DFT results

Formula & Case & Theory & Remark & Result \\
\hline
bare W(110) & I atom (bonded to 3 W of the surface) of reacted TiI4 (split into I3Ti (on W) and I (on W)), coverage 0.88 per nm² & RPBE ΔSCF on r2SCAN+rVV10 geometries & its lab check passed, but had no case like this; other products may be lower & I 3d5/2 BE (vs. EF, one-point calibration to experiment) 620.46 eV \\
bare anatase TiO2(101) & I atom (bonded to Si, and to Ti of the surface; one of 2 alike) of intact adsorbed SiH2I2, coverage 0.86 per nm² & HSE06 ΔSCF on r2SCAN+rVV10 geometries & its lab check passed, but had no case like this; at best metastable, as a reacted form is lower & EB(I 3d5/2) (adsorbate-free surface E_vac = 0, calibrated to one experimental line) 626.26 eV \\
clean (-111)-oriented monoclinic HfO₂ surface & I atom (bonded to Hf, and to Hf of the surface; I-Hf 2.93 Å, I-surface Hf 3.18 Å) of intact adsorbed HfI4, adsorbate coverage of 0.76 per nm² & r2SCAN ΔSCF on r2SCAN+rVV10 geometries & its lab check passed, but had no case like this & EB(I 3d5/2) (adsorbate-free surface E_vac = 0, calibrated to one experimental line) 624.19 eV \\
(NH₂ + H)/Si(100)-(2×1) (one pair per dimer, all NH₂ on one side of the row) & I atom (in H2ISi; bonded to Si) of reacted SiH2I2 (split into H2ISi (on N) and I (with no bond to the surface)), adsorbate coverage of 0.85 per nm² & HSE06 ΔSCF on r2SCAN+rVV10 geometries & its lab check passed, but had no case like this; other products may be lower & EB(I 3d5/2) (adsorbate-free surface E_vac = 0, calibrated to one experimental line) 624.91 eV \\
bare Rh(111) surface & I atom (bonded to H, and to 3 Rh of the surface) of intact adsorbed HI, adsorbate coverage of 1.01 per nm² & PBEsol ΔSCF on r2SCAN+rVV10 geometries & its lab check passed, but had no case like this; at best metastable, as a reacted form is lower & I 3d5/2 BE (vs. EF, one-point calibration to experiment) 620.75 eV \\
bare, unpassivated NiSi(010) (space group No. 62, Pnma setting, b shortest) & I atom (bonded to Si of the surface) of reacted TiI4 (split into I2Ti (on Ni and Si), I (on Si) and I (on Ni)), adsorbate coverage of 0.89 per nm² & r2SCAN ΔSCF on r2SCAN+rVV10 geometries & its lab check passed, but had no case like this; the thin slab distorts; the surface is metastable, as it has a lower form; other products may be lower & I 3d5/2 BE (vs. EF, one-point calibration to experiment) 619.21 eV \\
SiO₂(101) (α-cristobalite, single SiOH: 4.9 nm⁻²) & I atom (in H2IO3Si; bonded to Si; accepting an H bond from O) of the adsorbed product of the step O-SiH2I* + O3 → O-SiHI(OOOH)* (earlier: SiH2I2 binds at O-H and loses I as HI), adsorbate coverage of 0.61 per nm² & r2SCAN ΔSCF on r2SCAN+rVV10 geometries & its lab check passed, but had no case like this; the product may have lower forms & EB(I 3d5/2) (adsorbate-free surface E_vac = 0, calibrated to one experimental line) 626.51 eV \\